crystal, symmetry, case, method, remark, result
PbS4, "P4_12_12, #92", -, r²SCAN+rVV10, -, computed band gap 1.70 eV
CaNdAlO4, P4/nmm, -, HSE06, without spin-orbit coupling, HSE06 conduction-band complexity factor 1.2; HSE06 electron effective mass along the lightest direction 0.54 m_e; largest principal electron effective mass (HSE06) 2.43 m_e; smallest HSE06-calculated vertical energy difference between the electron band and the next band near the CB edge 1.03 eV; assured electron complexity factor (HSE06) 1.2; assured conduction-band density of states effective mass at the HSE06 level 0.80 m_e
Sc2S3, Fddd, -, r²SCAN+rVV10, -, average volume per atom 21.1 Å3/atom
TaMoO4, "P-1, #2", -, HSE06, -, site magnetic moment (max.) 1.43 Bohr magnetons; spontaneous magnetization 0.00 T
CaPbGe, Cmcm, -, r2SCAN, -, total magnetic moment per atom 0.00 μB per atom
Ti2Co3Si, P63/mmc, (11-23) surface, r2SCAN, -, γ_surf 2.59 J m⁻²
NiRhBi4, "P2/m, #10", "(100) slab, spin-unpolarized", r²SCAN+rVV10, -, γ_surf 0.93 J m⁻²
Sc3Hf2Sn3, "Cmcm, #63", -, r2SCAN, -, average volume per atom 22.4 Å3/atom
Li8Zn4GaGe2VS16, "I-4, #82", -, r²SCAN+rVV10, -, average volume per atom 19.8 Å3/atom
HfTa2SiB4, "P-6m2, #187", -, PBEsol, -, density 11.55 g/cm3; signed distance to the hull of all other phases (positive above) 69 meV per atom; DOS at the Fermi level 0.30 per eV per atom
SrGe, P212121, (101) surface, r2SCAN, -, γ_surf 0.61 J m⁻²
Th2Pd6Ge, "Fm-3m, #225", -, r2SCAN, -, heat of formation -0.73 eV/atom